Calculated properties

Task: estimate the r²SCAN+D3(BJ) result for a sheet of Sn2S3Se [Cm] (1 layer).
Answer: harmonic average of the effective mass of holes over crystal directions 0.473 m₀

Q: What does SOGGA give for Zn$_2$WO$_4$ [C2/c, No. 15]?
A: The harmonic average of the effective mass of holes over crystal directions is 0.460 m₀.

Q: What does TM give for Hf$_2$ZrSnS$_8$ [Pm, No. 6]?
A: The harmonic average of the effective mass of holes over crystal directions is 0.871 m₀.

Q: What does r2SCAN meta-GGA give for a sheet of SnZrO3 [R-3] (1 layer)?
A: The harmonic average of the effective mass of holes over crystal directions is 1.610 m₀.

Q: What does PBEsol+D3(BJ) give for GaAl$_2$AsSb$_2$ [I-4m2, No. 119]?
A: The harmonic average of the effective mass of holes over crystal directions is 0.114 m₀.

Q: What does TASK give for a 2D sheet of AgGaP$_2$S$_6$ [C2, No. 5] (thickness 1 layer)?
A: The harmonic average of the effective mass of holes over crystal directions is 1.074 m₀.

Task: estimate the TASK result for cesium potassium rubidium sulfide (Cs3KRb2S6) [Imm2, no. 44].
Answer: harmonic average of the effective mass of holes over crystal directions 3.107 m₀

Q: What does DFT-LDA give for CdHgZn2Se4 [Pm] (remark: doubtful: the gap is so narrow that the bands may be inverted)?
A: The harmonic average of the effective mass of holes over crystal directions is 0.075 m₀.